With r²SCAN+rVV10, we obtain for HNEtMe adsorbed on Si0.5Ge0.5(100)-(2×1), with one H on each dimer atom (coverage 0.82 per nm², intact) (remark: one random arrangement of the alloy) an energy cost of deforming the surface to its adsorbed geometry of 0.02 eV, a ΔE_def of the adsorbate of 0.00 eV, an adsorbate-surface interaction energy E_int at the adsorbed geometry of -0.37 eV and a change in nonlocal dispersion energy on adsorption of -0.23 eV.
With r²SCAN+rVV10, we obtain for pyridine adsorbed on bare hexagonal La2O3(0001) (coverage 0.83 per nm², intact) an energy cost of deforming the surface to its adsorbed geometry of 0.21 eV, a ΔE_def of the adsorbate of 0.00 eV, an adsorbate-surface interaction energy E_int at the adsorbed geometry of -1.06 eV and a change in nonlocal dispersion energy on adsorption of -0.40 eV.